Calculated properties

At the GGA-PBE level, a neutral S monovacancy in ScAlCS (space group #25) (supercell of 32 atoms) shows an average outward relaxation of the first-neighbor shell around the defect of -0.023 Å and a maximum host-atom displacement Δr_max of 0.075 Å.
At the r²SCAN level, a neutral Cl monovacancy (next to 4 K and 2 Na) in ordered Na0.5K0.5Cl (space group #123) (supercell of 32 atoms) shows an average outward relaxation of the first-neighbor shell around the defect of 0.001 Å and a maximum host-atom displacement Δr_max of 0.160 Å.
At the GGA-PBE level, a neutral Rb monovacancy (8-fold site) in Rb3NbO8 (space group #121) (supercell of 24 atoms) shows an average outward relaxation of the first-neighbor shell around the defect of 0.057 Å and a maximum host-atom displacement Δr_max of 0.213 Å.
At the r²SCAN level, a neutral Ge antisite on the W site (next to 1 Ge and 9 Si) in ordered W0.75Mo0.25Ge0.25Si1.75 (space group #25) (supercell of 24 atoms) shows an average outward relaxation of the first-neighbor shell around the defect of 0.063 Å and a maximum host-atom displacement Δr_max of 0.082 Å.
According to GGA-PBE, a neutral Au monovacancy in sodium tetrafluoroaurate (space group #140) (supercell of 24 atoms) has an average outward relaxation of the first-neighbor shell around the defect of 0.069 Å and a maximum host-atom displacement Δr_max of 1.140 Å.
At the r²SCAN level, a neutral O vacancy (next to 2 Al and 1 Ge) in Ga2Al2GeO8 (space group C2/m) (26-atom cell) shows an average outward relaxation of the first-neighbor shell around the defect of -0.008 Å and a maximum host-atom displacement Δr_max of 0.232 Å.
According to GGA-PBEsol, a neutral N monovacancy (next to 2 Ge and 1 Si) in ordered Ge1.5Si1.5N4 (space group #174) (supercell of 28 atoms) has an average outward relaxation of the first-neighbor shell around the defect of -0.067 Å and a maximum host-atom displacement Δr_max of 0.137 Å.
According to PBE+D3(BJ), a neutral Hf monovacancy (site 3 of 3) in ordered Hf0.75Ti0.25Se2 (space group #10) (supercell of 24 atoms) has an average outward relaxation of the first-neighbor shell around the defect of -0.061 Å and a maximum host-atom displacement Δr_max of 0.077 Å.